{"formula": "ScYLa₂O₆", "sg": "P2₁/c, monoclinic", "case": "at 300 K", "xc": "r²SCAN", "third-order anharmonic force in classically sampled thermal configurations as a percent of the harmonic force": 14, "percentage contribution of four-phonon processes to the scattering of heat-carrying phonons": 15, "percentage of lattice thermal conductivity from wave-like tunnelling": 16}